Relaxed structures from a DFT study of (2,4-dimethylpentadienyl)(ethylcyclopentadienyl)ruthenium adsorbed on bare W(110)

They can include metastable forms and reference structures, such as a clean host or a free molecule. Learned potentials proposed many of the starting structures, and made any amorphous part.

A slab (C14H20RuW64), relaxed in r2SCAN+rVV10 with the first 32 atoms held:
99
Lattice="10.9511 0 0 -3.6504 10.3248 0 0 0 31" pbc="T T F"
W 0.913 1.291 5
W 3.65 1.291 5
W 6.388 1.291 5
W 9.126 1.291 5
W 0 3.872 5
W 2.738 3.872 5
W 5.476 3.872 5
W 8.213 3.872 5
W -0.913 6.453 5
W 1.825 6.453 5
W 4.563 6.453 5
W 7.301 6.453 5
W -1.825 9.034 5
W 0.913 9.034 5
W 3.65 9.034 5
W 6.388 9.034 5
W 0 0 7.235
W 2.738 0 7.235
W 5.476 0 7.235
W 8.213 0 7.235
W -0.913 2.581 7.235
W 1.825 2.581 7.235
W 4.563 2.581 7.235
W 7.301 2.581 7.235
W -1.825 5.162 7.235
W 0.913 5.162 7.235
W 3.65 5.162 7.235
W 6.388 5.162 7.235
W -2.738 7.744 7.235
W 0 7.744 7.235
W 2.738 7.744 7.235
W 5.476 7.744 7.235
W 4.542 6.443 9.449
W 0.92 1.3 9.46
W 3.657 1.286 9.485
W 6.393 1.286 9.476
W 9.136 1.292 9.482
W -0.001 3.873 9.48
W 2.739 3.869 9.475
W 5.482 3.869 9.477
W 8.214 3.885 9.464
W 1.804 6.444 9.452
W -0.939 6.468 9.483
W 7.282 6.465 9.488
W -1.835 9.039 9.491
W 0.912 9.024 9.475
W 3.651 9.036 9.484
W 6.395 9.028 9.502
W 2.721 0.065 11.619
W -0.9 2.599 11.622
W 1.813 2.59 11.65
W 4.513 2.598 11.648
W 3.641 5.147 11.617
W 6.357 5.116 11.62
W 0.9 5.167 11.606
W 9.092 5.165 11.616
W 5.478 0.022 11.721
W 8.269 0.013 11.663
W 0.005 0.061 11.707
W 7.304 2.557 11.656
W 2.774 7.726 11.68
W 5.433 7.697 11.717
W -2.74 7.78 11.744
W 0.018 7.793 11.655
C 7.067 0.827 13.32
C 1.646 8.529 13.455
H 5.978 0.713 13.625
H 7.199 1.911 13.646
H -2.031 7.443 13.613
Ru 6.133 8.927 13.738
H 0.769 7.937 13.826
H 1.418 9.558 13.803
C 2.988 7.969 13.88
C 8.05 7.955 14.143
C 4.299 10.296 14.205
H 2.125 6.035 14.363
C 4.022 8.903 14.461
H -2.03 9.999 14.527
H 3.852 6.158 14.694
H 6.827 6.168 14.73
C 2.905 6.708 14.724
C -2.722 9.224 14.826
C 7.103 7.196 14.92
H 9.121 1.613 14.995
C 8.456 0.826 15.358
H 4.214 8.645 15.504
H 2.684 6.952 15.775
H 7.601 1.307 15.85
C 6.718 7.978 16.031
C 7.421 9.217 15.964
H 8.99 0.241 16.098
H 4.885 7.14 16.718
H 7.332 10.031 16.668
C 5.83 7.5 17.137
H 6.303 6.611 17.568
H 5.024 9.388 17.863
C 5.561 8.515 18.239
H 6.49 8.863 18.693
H 4.952 8.07 19.026

The free adsorbate (C14H20Ru), relaxed in r2SCAN+rVV10:
35
C14H20Ru
Ru 0.177 0.138 -0.888
C 1.484 -1.602 -0.832
C 1.592 -0.969 0.446
C 1.294 -1.612 1.764
C 0.827 -0.643 2.842
C 2.121 0.339 0.221
C 2.338 0.505 -1.175
C 1.952 -0.694 -1.841
H 1.133 -2.61 -1.002
H 0.542 -2.39 1.609
H 2.197 -2.131 2.111
H -0.068 -0.111 2.514
H 1.592 0.102 3.068
H 0.597 -1.171 3.769
H 2.314 1.084 0.979
H 2.709 1.398 -1.655
H 2.025 -0.888 -2.899
C -1.476 -0.631 -2.041
C -1.852 -0.547 -0.665
C -2.261 -1.778 0.099
C -1.716 0.673 0.062
C -1.039 1.848 -0.387
C -0.675 2.884 0.642
C -0.594 1.975 -1.737
H -1.393 -1.643 -2.43
H -1.847 0.075 -2.77
H -1.769 -2.661 -0.311
H -3.34 -1.937 0.008
H -2.018 -1.704 1.161
H -1.936 0.625 1.125
H -0.573 2.455 1.64
H -1.443 3.663 0.682
H 0.265 3.37 0.376
H -1.257 1.795 -2.571
H 0.101 2.793 -1.913

A slab (C14H20RuW64), relaxed in rev-vdW-DF2 with the first 32 atoms held:
99
Lattice="10.9873 0 0 -3.6624 10.3589 0 0 0 31.1023" pbc="T T F"
W 0.916 1.295 5.016
W 3.662 1.295 5.016
W 6.409 1.295 5.016
W 9.156 1.295 5.016
W 0 3.885 5.016
W 2.747 3.885 5.016
W 5.494 3.885 5.016
W 8.24 3.885 5.016
W -0.916 6.474 5.016
W 1.831 6.474 5.016
W 4.578 6.474 5.016
W 7.325 6.474 5.016
W -1.831 9.064 5.016
W 0.916 9.064 5.016
W 3.662 9.064 5.016
W 6.409 9.064 5.016
W 0 0 7.259
W 2.747 0 7.259
W 5.494 0 7.259
W 8.24 0 7.259
W -0.916 2.59 7.259
W 1.831 2.59 7.259
W 4.578 2.59 7.259
W 7.325 2.59 7.259
W -1.831 5.179 7.259
W 0.916 5.179 7.259
W 3.662 5.179 7.259
W 6.409 5.179 7.259
W -2.747 7.77 7.259
W 0 7.77 7.259
W 2.747 7.77 7.259
W 5.494 7.77 7.259
W 0.924 1.305 9.487
W 3.669 1.29 9.511
W 6.414 1.289 9.503
W 9.166 1.296 9.51
W 0 3.886 9.508
W 2.748 3.881 9.504
W 5.501 3.882 9.505
W 8.241 3.898 9.493
W -0.944 6.49 9.512
W 1.811 6.467 9.479
W 4.556 6.464 9.477
W 7.305 6.487 9.517
W -1.841 9.069 9.519
W 0.916 9.055 9.501
W 3.663 9.066 9.509
W 6.417 9.057 9.532
W 0.9 5.182 11.641
W 5.494 0.023 11.748
W 8.297 0.006 11.696
W 0.007 0.064 11.738
W 2.73 0.066 11.655
W -0.903 2.609 11.659
W 1.818 2.599 11.684
W 4.529 2.606 11.68
W 7.327 2.566 11.688
W 6.377 5.133 11.656
W 3.651 5.163 11.651
W 9.121 5.183 11.65
W 5.453 7.721 11.745
W 0.017 7.82 11.686
W 2.785 7.753 11.714
W -2.75 7.806 11.775
C 7.092 0.823 13.359
C 1.653 8.552 13.501
H 5.996 0.715 13.669
H 7.231 1.918 13.682
H -2.027 7.476 13.652
Ru 6.151 8.962 13.778
H 0.771 7.949 13.866
C 2.996 7.991 13.925
H 1.418 9.584 13.857
C 8.079 7.993 14.176
C 4.31 10.325 14.254
H 2.126 6.045 14.394
C 4.033 8.925 14.504
H -2.04 10.053 14.549
H 3.867 6.162 14.724
H 6.861 6.195 14.778
C 2.914 6.719 14.76
C -2.734 9.272 14.853
C 7.133 7.233 14.963
H 9.135 1.617 15.074
C 8.459 0.821 15.422
H 4.226 8.662 15.553
H 2.693 6.957 15.822
H 7.588 1.304 15.905
C 7.45 9.265 16.004
C 6.754 8.018 16.082
H 8.982 0.229 16.178
H 7.365 10.087 16.71
H 4.895 7.231 16.801
C 5.877 7.537 17.202
H 6.325 6.603 17.587
H 5.169 9.436 18.028
C 5.685 8.521 18.354
H 6.649 8.815 18.794
H 5.078 8.067 19.148

A slab (C14H20RuW64), relaxed in vdW-DF2 with the first 32 atoms held:
99
Lattice="11.2424 0 0 -3.7475 10.5994 0 0 0 31.8246" pbc="T T F"
W 0.937 1.325 5.133
W 3.747 1.325 5.133
W 6.558 1.325 5.133
W 9.369 1.325 5.133
W 0 3.975 5.133
W 2.811 3.975 5.133
W 5.622 3.975 5.133
W 8.431 3.975 5.133
W -0.937 6.625 5.133
W 1.873 6.625 5.133
W 4.684 6.625 5.133
W 7.495 6.625 5.133
W -1.874 9.274 5.133
W 0.937 9.274 5.133
W 3.747 9.274 5.133
W 6.558 9.274 5.133
W 0 0 7.427
W 2.811 0 7.427
W 5.622 0 7.427
W 8.431 0 7.427
W -0.937 2.65 7.427
W 1.873 2.65 7.427
W 4.684 2.65 7.427
W 7.495 2.65 7.427
W -1.874 5.299 7.427
W 0.937 5.299 7.427
W 3.747 5.299 7.427
W 6.558 5.299 7.427
W -2.811 7.95 7.427
W 0 7.95 7.427
W 2.811 7.95 7.427
W 5.622 7.95 7.427
W 0.943 1.333 9.714
W 3.747 1.318 9.719
W 6.565 1.318 9.726
W 9.383 1.321 9.736
W 0 3.975 9.731
W 2.81 3.971 9.722
W 5.625 3.974 9.717
W 8.433 3.979 9.728
W -0.955 6.637 9.733
W 1.859 6.622 9.714
W 4.655 6.621 9.7
W 7.481 6.637 9.74
W -1.88 9.275 9.746
W 0.946 9.259 9.737
W 3.758 9.265 9.742
W 6.562 9.277 9.765
W 2.82 0.045 11.924
W 5.633 0.076 11.928
W 1.873 2.643 11.948
W -0.922 2.655 11.938
W 4.662 2.681 11.932
W 7.509 2.669 11.94
W 0.916 5.281 11.912
W 3.737 5.28 11.917
W 6.538 5.267 11.925
W 9.351 5.311 11.936
W -0.011 0.031 12.031
W 8.436 0.035 12.005
W 5.602 7.911 12.027
W -2.768 7.961 12.03
W 0.029 7.98 11.968
W 2.817 7.895 12.062
C 7.148 0.568 13.907
H 6.063 0.314 14.04
Ru 6.43 9.084 13.987
H 7.194 1.624 14.214
H -2.134 7.675 14.196
C 1.796 8.252 14.239
C 3.216 7.932 14.461
H 1.445 9.236 14.521
H 1.111 7.481 14.59
H 2.783 5.805 14.774
C -2.895 8.213 14.788
C 4.268 10.358 14.8
H 4.49 6.215 14.978
C 4.176 8.957 14.983
C 3.47 6.571 15.138
H -1.847 10.179 15.192
H 9.279 1.424 15.433
H 7.066 6.473 15.444
C -2.531 9.42 15.539
C 7.426 7.473 15.64
C 8.72 0.596 15.874
H 4.654 8.613 15.897
H 3.311 6.662 16.223
H 9.403 0.009 16.485
H 7.956 1.028 16.534
C -3.215 9.404 16.746
C 7.231 8.202 16.826
H -3.183 10.18 17.498
H 5.827 6.876 17.735
C 6.353 7.803 17.983
H 5.579 8.566 18.146
H 7.895 6.834 19.196
C 7.139 7.614 19.306
H 7.646 8.536 19.595
H 6.463 7.328 20.115
